| crystal | symmetry | case | theory | result |
|---|---|---|---|---|
| Co | Fm3̄m, #225 | kink in the B step (close-packed, with a triangular microfacet) on the (111) surface, averaged over cobalt atoms having 9 neighbors within a 2.94 Å radius, from high-index (13 15 7) without reconstruction, 8.6 Å between kinks, terraces of width 7.1 Å | DFT-PBEsol | outward displacement from the bulk position normal to the vicinal surface -0.04 angstrom; average relative bond-length change Δd/d_bulk -1.1 %; εd − EF (occupied states only) -2.10 eV; local magnetic moment 1.71 μB |
| Pt | Fm3̄m, #225 | step along [011] on the (100) surface, vicinal (7 1̄ 1), 9.7 Å terraces, step height 1 ML, no reconstruction, avg. over Pt sites with CN = 8 for r_cut = 3.32 Å | DFT-PBEsol | outward displacement from the bulk position normal to the vicinal surface -0.08 angstrom; average relative bond-length change Δd/d_bulk -1.2 %; εd − EF (occupied states only) -2.67 eV |